Task: estimate the r2SCAN+rVV10 result for a (001)-oriented polar orthorhombic Hf0.5Zr0.5O2 film (space group Pca2_1) between two short-circuited RuAl(110) electrodes (8 cation planes thick, ordered alloy, CsCl-type RuAl strained to fit the film, abrupt single-domain model, polarization counted from cubic fluorite, with 1/2 O removed and 1/2 N added for each outermost cation at its top interface, polarized away from the top interface, at the interface that the polarization points toward) (remark: not checked against measurements; the film reconstructed here).
Answer: areal density of contacts from the film's Zr to the electrode's Ru 8.8 per nm², shortest length of contacts from the film's Zr to the electrode's Ru 2.51 Å, mean length of contacts from the film's Zr to the electrode's Ru 3.15 Å, areal density of contacts from the film's Hf to the electrode's Ru 7.6 per nm², shortest length of contacts from the film's Hf to the electrode's Ru 2.58 Å and mean length of contacts from the film's Hf to the electrode's Ru 3.11 Å

Q: What does r2SCAN+rVV10 give for a short-circuited metal/insulator/metal stack of monoclinic P21/c Hf0.5Zr0.5O2(001) with O-terminated RuO2(100) contacts on both sides (8 cation planes thick, ordered alloy, clamped to the polar phase's lattice, twofold axis a along the polar phase's long axis, rutile RuO2 strained to fit the film, abrupt single-domain model, at the wider of its two interfaces) (remark: not checked against measurements; the film reconstructed here)?
A: The areal density of contacts from the film's Zr to the electrode's Ru is 6.3 per nm², the shortest length of contacts from the film's Zr to the electrode's Ru is 2.97 Å and the mean length of contacts from the film's Zr to the electrode's Ru is 3.34 Å.